{"formula": "CuScO₂ (112̄2) on top of CuGaSe₂ (101)", "xc": "r²SCAN+rVV10", "W_sep [J m⁻²]": 1.24, "shortest interfacial contact distance [angstrom]": 1.85, "interfacial dipole energy [eV]": -0.956}
{"formula": "RbN₃ (001)/Si (100) heterointerface", "xc": "r²SCAN+rVV10 with HSE06 band edges", "valence band step from Si to RbN₃ [eV]": -2.13, "conduction band step from Si to RbN₃ [eV]": 2.31}
{"formula": "Ag₂MoO₄ (110)/BP (110) heterointerface", "xc": "r²SCAN+rVV10 with HSE06 band edges", "valence band step from BP to Ag₂MoO₄ [eV]": -0.508, "conduction band step from BP to Ag₂MoO₄ [eV]": 1.04}
{"formula": "Pd (001) coating on In₂O₃ (110) (bixbyite type)", "xc": "r²SCAN+rVV10", "remark": "this method failed a lab check: a work of adhesion's change between two substrates", "W_sep [J m⁻²]": 1.73, "interfacial work of adhesion (bounded above by 2γ of the metal) [J m⁻²]": 1.73, "equilibrium contact angle [deg]": 100}
{"formula": "BeF₂ (101̄1) on top of SrS (100)", "xc": "r²SCAN+rVV10", "W_sep [J m⁻²]": 0.670, "shortest interfacial contact distance [angstrom]": 2.10, "interfacial dipole energy [eV]": 1.30}
{"formula": "interface of HgMgS (43.75% Hg) with InGaP (37.5% In) grown on Ge(110)", "xc": "HSE06+SOC", "valence band step from In₀.₃₇₅Ga₀.₆₂₅P to Hg₀.₄₃₇₅Mg₀.₅₆₂₅S [eV]": -0.931, "calculated bandgap of Hg₀.₄₃₇₅Mg₀.₅₆₂₅S [eV]": 2.21, "calculated bandgap of In₀.₃₇₅Ga₀.₆₂₅P [eV]": 1.94}
{"formula": "PtSe2 on SnS2", "xc": "r²SCAN+rVV10 with HSE06 band edges", "conduction band step from SnS₂ to PtSe₂ [eV]": 0.816}
{"formula": "TaAs (101)/Ge₃N₄ (101̄0) stack", "xc": "r²SCAN+rVV10 with HSE06 band edges", "remark": "this method failed a lab check: a barrier's change between two metals on one substrate", "n-SBH [eV]": 1.68, "p-SBH [eV]": 2.14}
{"formula": "LiI (111) on top of Li₃P (0001)", "xc": "r²SCAN+rVV10", "W_sep [J m⁻²]": 0.673, "shortest interfacial contact distance [angstrom]": 2.40, "interfacial dipole energy [eV]": -0.421}
{"formula": "SrO₂ (001)/La₂SiO₅ (010) heterointerface", "xc": "r²SCAN+rVV10 with HSE06 band edges", "valence band step from La₂SiO₅ to SrO₂ [eV]": 0.544, "conduction band step from La₂SiO₅ to SrO₂ [eV]": -0.993}
{"formula": "P-3m1 CaMg2Bi2(10-11) on P3121 Te(10-10)", "xc": "r²SCAN+rVV10", "W_sep [J m⁻²]": 0.444, "shortest interfacial contact distance [angstrom]": 2.80, "interfacial dipole energy [eV]": -0.990}
{"formula": "Yb3Ge5 on Ge(111)", "xc": "r²SCAN with HSE06 band edges", "n-SBH [eV]": 0.283, "p-SBH [eV]": 0.369}